Calculated properties

At the HSE06 hybrid DFT level, the Fe-Sn pair (Fe_Ga–Sn_Ga) in wurtzite GaN in P6₃mc, No. 186 (charge 0, spin 2, about Cs symmetry, nucleus: Ga with 4 N at 1.90 to 1.97 Å, 3.2 Å from the atom with the most spin, mean of 2 alike) (remark: the isotropic part lacks core polarization) shows a Fermi contact term for ⁶⁹Ga of 6.19 MHz and a b(⁶⁹Ga) (axial hf term, A∥ = a + 2b) of 0.56 MHz.
According to r2SCAN+rVV10, the reaction PH2C(CH3)3(g) → PHC(CH3)3* + H* (dissociative adsorption; PHC(CH3)3 goes to the Ga atom and H to the P atom) at two bonded surface atoms (bare Ga and bare P) on clean GaP(110) surface (1.25 nm² cell) has a final-state P–Ga bond length (new bond) of 2.35 angstrom and a final-state H–P bond length (new bond) of 1.42 angstrom.
At the RPBE//r2SCAN+rVV10 level, the etch reaction Ni(s) + 2 HCl(g) + 2 NH3(g) → NiCl2(NH3)2(g) + H2(g) of bulk Ni in Fm-3m (remark: only r2SCAN+rVV10 has a lab check's verdict; another spin state is close in energy) shows an overall reaction energy per atom removed of -0.92 eV.
At the r2SCAN meta-GGA level, interstitial Al in α-Al2O3 in R-3c (charge -1, C1 symmetry) (remark: the structure may be metastable in r2SCAN) shows a mean Al–O distance (defect Al to 3 O neighbours) of 1.901 angstrom and a net integrated spin magnetization of 0 μB.
According to r2SCAN + T-matrix, a Co-for-Hf substitution in monoclinic HfO₂ (charge -2, 3 unpaired electrons) (remark: not checked against measurements; the defect's scattering is probably a little low; a charged defect's resonance can depend on the cell's size; leaves out scattering by the defect's spin or reorientation; the host's anharmonic force constants fit less well than usual) has a lowest phonon scattering resonance frequency (sharp or broad) from phase-shift analysis of 4.4 THz.
According to HISS + transition-state theory with a kT/h prefactor, a Si dangling bond (three C back bonds) near the interface of SiO₂ with the polar faces of 4H-SiC (0.8 Å into the 4H-SiC from interface 1, the Si face, (0001), of 4H-SiC against SiO2, total charge 0, reaction: Si-F + H2O → Si-OH + HF) (remark: one path at one site in one model; the bonds that change differ from those named; not checked against measurements) has an order of magnitude, log10(k/s⁻¹), of the forward rate with zero-point vibrational energy correction at 125 °C of -22.0, an order of magnitude, log10(k/s⁻¹), of the forward rate with zero-point vibrational energy correction at 400 °C of -7.5, a decadic logarithm of the ZPVE-corrected rate constant of the reverse reaction in s⁻¹ at 125 °C of -17.0 and a decadic logarithm of the ZPVE-corrected rate constant of the reverse reaction in s⁻¹ at 400 °C of -4.6.
At the HSE06-D3(BJ) on r2SCAN+rVV10 geometries level, one S atom on free-standing monolayer h-BN with a Stone-Wales defect (the relaxed defect's two sides differ, and one is called the upper) (remark: r2SCAN+rVV10 missed the one such barrier measured; bonds of the sheet break open; new bonds form within the sheet; leaves out a step that changes one of the sheet's bonds; the atom heals the defect; partly strain, at r2SCAN+rVV10's lattice constant) shows an E_TS for permeation (relative to the free atom) of -2.31 eV and a transition-state energy for passing through, relative to an adatom on the pristine sheet of -1.53 eV.
According to r2SCAN meta-GGA, polar orthorhombic (Pca21) ZrO2 with La on 6.25% of the cation sites and Ta on 6.25% of the cation sites ((001) film at 0% biaxial strain, one quasi-random Zr28La2Ta2O64 cell, uniform polarization reversal with the polar and spacer layers swapping roles) (remark: not checked against measurements) has a transition-state energy for polarization switching, relative to the initial polar state of 26.3 meV per formula unit, an end-point energy difference of the switching path (final minus initial) at fixed dopant arrangement of -4.0 meV per formula unit and a P_s along c (ΔP/2) of 49.1 μC/cm².
According to HSE06 hybrid DFT, interstitial oxygen near the interface between amorphous ZrO₂ and the underlying amorphous Al₂O₃ (5.3 Å into the amorphous ZrO2 from interface 1, bonded to 1 O + 2 Zr at charge +2, bonded to 3 Zr at charge -2) (remark: one site in one model; a metastable level; the glass itself may hold the carrier; not converged with the cell's size; its depth differs with its charge; this method missed its lab check; includes rebonding) has a vertical charge transition level above the VBM of amorphous ZrO₂ (charge -1 → -2) of 2.81 eV, a relaxation energy after the vertical transition from charge -1 to -2 of 1.89 eV and a mass-weighted displacement ΔQ between charge states -1 and -2 of 5.9 amu^½ Å.
At the r2SCAN+rVV10 level, a free-standing (001) slab of monoclinic (P21/c) ZrO₂ with 6 cation layers (2×1 cell, bare, doped with 1 La for Zr and 1 interstitial H per 54 Å² cell, dopants in the second cation layer) (remark: not checked against measurements) shows a ΔE_sol (host + hexagonal La₂O₃ + H₂O → doped host + monoclinic ZrO₂) of -0.760 eV per La and a doping-induced change in the vacuum level difference (dopant-side surface minus opposite surface) of -0.31 eV.
At the PBEsol ΔSCF on r2SCAN geometries level, an O atom (bonded to 2 Al at 1.81 to 1.84 Å and 1 Mo at 2.16 Å; 2.7 Å from the defect's centre; 1.9 Å into the amorphous Al2O3 from the electrode's outer plane) at interstitial O (1.1 Å outside the electrode's outer plane) in a stack of amorphous Al₂O₃ capacitor with Mo(110) electrodes and 6.2 excess O atoms per nm² (remark: atoms' shifts narrowly missed their lab check; one small model of the interface; the stack has a lower, rebuilt form) shows an O 1s core-level shift relative to the same atom in the defect-free structure of -0.31 eV, an O 1s binding-energy shift excluding final-state screening, vs. the same atom with no defect of -0.48 eV and a ΔE_B^final(O 1s), screening term only, vs. the same atom without the defect of 0.17 eV.
At the r2SCAN meta-GGA level, Rh diffusion via vacancies in TaN in P6̄2m, No. 189 (on Ta's site, paired with a vacancy of Ta) (remark: not checked against measurements; may not be converged with the cell's size) shows an E_b(solute–vacancy), with E_b > 0 for attraction of -0.04 eV.
According to PBEsol (partly with r2SCAN force constants) + T-matrix and Boltzmann transport, Au on Zn's site in wurtzite ZnO in P63mc (charge +1, Au relaxed off the site, no free-carrier scattering, 1e20 defects/cm³) (remark: the same calculation in r2SCAN missed its lab check on dopants that give free carriers; the defect's scattering is probably a little low; sensitive to a small gap between the defect's levels) has a ⟨τ_ph-def⁻¹⟩ at 1.5 THz (IFC perturbation only) of 2.2 ns⁻¹, a ⟨τ_ph-def⁻¹⟩ at 2 THz (IFC perturbation only) of 9.8 ns⁻¹, a ⟨τ_ph-def⁻¹⟩ at 3 THz (IFC perturbation only) of 44 ns⁻¹ and a ⟨τ_ph-def⁻¹⟩ at 4 THz (IFC perturbation only) of 51 ns⁻¹.
According to HISS, a V_O–F pair near the orthorhombic Hf₀.₅Zr₀.₅O₂(100)/amorphous SiO₂ heterointerface (0.7 Å into the orthorhombic Hf0.5Zr0.5O2 from interface 1) (remark: one site in one model; a lower state of another sort isn't counted; not checked against measurements) has a binding energy (positive if bound) relative to a free F atom (Fermi level at the VBM of orthorhombic Hf0.5Zr0.5O2) of 1.99 eV and a binding energy (positive if bound) relative to a free F atom (Fermi level at mid-gap of orthorhombic Hf0.5Zr0.5O2) of 5.21 eV.
According to r2SCAN+rVV10, the polar Pca2₁ phase of Hf₀.₅Zr₀.₅O₂ with 6.25 cat.% Al and F on 3.12% of anion sites (stress-free, one quasi-random Hf15Zr15Al2O62F2 cell) (remark: not checked against measurements) has an a-axis length of 5.261 angstrom, a b-axis lattice constant of 5.016 angstrom and a c of 5.057 angstrom.
At the rev-vdW-DF2 level, an ordered monolayer of the sulfonic acid C10H5F17O3S (R-SO3H → RSO3* + ½ H2, R = 1H,1H,2H,2H-perfluorodecyl) on adsorbate-free Mo(110) surface (2.38 molecules per nm², 1 per cell) (remark: not checked against measurements) shows a per-molecule reaction energy ΔE_r (from the uncoated surface and gaseous reactant, ΔE_r < 0 favorable) of -3.06 eV, an area-normalised energy of reaction between the uncoated substrate and the vapour (negative when exothermic) of -7.3 eV/nm² and a φ (uncoated substrate) of 4.83 eV.
At the LAK on r2SCAN geometries level, the O atom (of those within 4 Å) whose 1s level changes most at an O vacancy holding one H (charge -1; with two electrons trapped on metals) in non-crystalline In-Zn oxide of metal composition In:Zn = 5:1 (remark: such values missed their lab check; a learned potential made the glass; most sites may ionize in a larger cell; some sites aren't minima in HSE06; most sites are probably less stable than at charge +1) shows an average absolute ¹⁷O quadrupole coupling constant C_Q for 13 sites of 2.83 MHz, a minimum absolute nuclear quadrupole coupling constant C_Q of oxygen-17 among 13 sites of 0.71 MHz, a largest absolute ¹⁷O NQCC (C_Q) of 13 oxygen sites of 4.99 MHz, a site-to-site variation in the absolute ¹⁷O quadrupole coupling constant C_Q (1σ, 13 sites) of 1.13 MHz, a size of the quadrupole coupling C_Q of ¹⁷O, mean over the 4 sites where it's bonded to 3 In of 3.52 MHz and a size of the quadrupole coupling C_Q of ¹⁷O, mean over the 7 sites where it's bonded to 4 In of 2.42 MHz.
According to r2SCAN meta-GGA, a Ni-for-Si substitution in Si₂N₂O in Cmc2₁, No. 36 (net spin 3 μB at charge -1 and 2 μB at charge -2) (remark: this method missed its lab check) has a (2-/-) thermodynamic transition level above the valence band edge of 3.06 eV and a (2-/-) thermodynamic transition level below the conduction band edge of 2.57 eV.
According to r2SCAN meta-GGA, an O atom (bonded to 2 Ga and 1 Zn; 3.53 Å from the defect) at interstitial H (charge +1; as a hydroxyl; nearest metals Ga at 2.4 Å, Zn at 2.6 Å, Zn at 2.6 Å, Ga at 2.6 Å and Zn at 2.7 Å) in non-crystalline Ga-Zn oxide of metal composition Ga:Zn = 1:1 (remark: not checked against measurements; a learned potential made the glass; without the cell's charged background, about 0.2 eV higher per unit of positive charge; with the core hole its sign may differ) has an initial-state O 1s core-level shift (CLS) from the mean O binding energy in the defect-free film of -0.12 eV and an initial-state contribution to the O 1s binding energy shift, referenced to the same atom with no defect present of 0.06 eV.
At the HSE06 hybrid DFT level, the N-N pair (N_O–N_O) in anatase (TiO₂) (charge +1, spin 1/2, about Cs symmetry, nucleus: Ti with 5 O at 1.93 to 2.01 Å and 1 N at 2.05 Å, 2.05 Å from the atom with the most spin) (remark: this charge is never the stable one) shows a spin density integrated over the atom's Voronoi cell of 0.139 electrons, a site-projected net spin of p character (PAW sphere) of 0.001 electrons and a N_d↑ − N_d↓ in the atom's PAW sphere of 0.133 electrons.
At the RPBE-D3//r2SCAN+rVV10 level, CoCp(CO)2 adsorbed on bare β-Ga2O3(010) (coverage 0.73 per nm², intact) (remark: not checked against measurements; the surface is metastable, as it has a lower form; a bond of the surface opens) shows an adsorption energy, negative when adsorption is favourable of -2.05 eV.
At the GGA-PBEsol level, diffusion of the pair of substitutional S and a vacancy on Ni sites along the (011) twin boundary in MnP-type NiSi (remark: not checked against measurements) shows a segregation energy relative to the same defect in bulk NiSi (negative = favourable) of -0.70 eV.
According to r2SCAN meta-GGA, an H atom (neighbours Ga at 1.90 Å (which has 4 O), Zn at 2.02 Å (4 O), In at 2.05 Å (3 O); nearest O at 2.50 and 2.64 Å) at an O vacancy holding one H (charge 0; as H on metal; the missing O was bonded to 1 In, 1 Ga and 2 Zn; nearest metals In at 1.6 Å, Zn at 2.3 Å, Zn at 2.4 Å, Ga at 2.4 Å and Ga at 3.5 Å) in amorphous 1:1:2 indium-gallium-zinc oxide (remark: not checked against measurements; a learned potential made the glass; this form is never the stable one in HSE06) has an A_iso(¹H) of 221 MHz, a smallest-magnitude principal value of the ¹H hyperfine tensor of 215 MHz, an intermediate-magnitude principal value of the ¹H hyperfine tensor of 217 MHz and a ¹H A-tensor principal value (largest by absolute value) of 230 MHz.
According to a mean-field microkinetic model on RPBE//rev-vdW-DF2 (worse than guessing on published processes), thermal ALD, film: TiN, starting surface: TiN(100), mixed N/Ti termination, pulse sequence: TiCl₄, NH₃, H₂ (doses: 10 Pa for 2 s then 100 Pa for 10 s then 100 Pa for 10 s, with 5 s purges) (remark: this model missed its lab check; the model lacks some of a nitride's states, so a lack of growth may be false; no growth of TiN; that may be false, as this functional puts deposition too far uphill) has a net N growth per cycle at 400 °C of 0.00 atoms/nm² and a net Ti growth per cycle at 400 °C of 0.00 atoms/nm².